ordered Si$_{0.5}$Sn$_{0.5}$ (P6$_3$mc) was studied in PBEsol, where its E$_f$ equals 0.15 eV/atom.

Within RPBE, ordered TlCl$_{0.5}$I$_{0.5}$ (R-3m) is found to have an E$_f$ of -0.92 eV/atom.

ordered Ta$_{0.5}$Nb$_{0.5}$Sb (Pc) was studied in WC (remark: doubtful: it includes the strain energy of another functional's geometry), where its E$_f$ equals -0.04 eV/atom.

Ba$_2$SrIrO$_6$ (Fm-3m) was studied in AM05 (remark: not the ground state; doubtful: it includes the strain energy of another functional's geometry), where its E$_f$ equals -2.02 eV/atom.

ordered PbZr$_{0.5}$Ti$_{0.5}$S$_3$ (Amm2) was studied in rSCAN (remark: doubtful: it includes the strain energy of another functional's geometry), where its E$_f$ equals -1.12 eV/atom.

Within rev-vdW-DF2, FeNbSe$_4$ (P-6m2) is found to have an E$_f$ of -0.55 eV/atom.

Within PBE, MnZn3 (P-6m2) (remark: not the ground state) is found to have an E$_f$ of 0.06 eV/atom.

ordered AlAs$_{0.25}$P$_{0.75}$ (P-43m) was studied in LDA, where its E$_f$ equals -0.57 eV/atom.

ordered In$_{0.2}$Ga$_{0.6}$Al$_{0.2}$N (P1) (P1 configuration, 80% heteroatomic pairs) was studied in LDA (remark: doubtful: it includes the strain energy of another functional's geometry), where its E$_f$ equals -0.98 eV/atom.

Within LDA, Tl$_2$SbBi (P4/mmm) is found to have an E$_f$ of 0.04 eV/atom.

ordered TiSTe$_{0.5}$Se$_{0.5}$ (P3m1) was studied in PBE+D3(BJ), where its E$_f$ equals -1.18 eV/atom.

Within PBEsol, Fe$_2$Pb (P6$_3$/mmc) is found to have an E$_f$ of 0.57 eV/atom.

Within revTPSS, MgZnO2 (P-4m2) (remark: doubtful: it includes the strain energy of another functional's geometry) is found to have an E$_f$ of -2.01 eV/atom.

GeBiSb$_3$Se$_7$ (P3m1) was studied in rVV10, where its E$_f$ equals -0.28 eV/atom.

LaPt$_5$ (P6/mmm) was studied in SevenNet-l3i5 (machine-learned potential), where its E$_f$ equals -0.78 eV/atom.

Within PET-OMat-S (machine-learned potential), ScHfIr4 (F-43m) is found to have an E$_f$ of -0.71 eV/atom.